DFT results

Within r2SCAN, I on C's site in C (Fd-3m) (charge +1) is found to have an I self-force constant along the softest principal axis of 40.5 eV/Å², an on-site force constant of I along the intermediate principal axis of 54.5 eV/Å² and an I self-force constant along the stiffest principal axis of 54.5 eV/Å².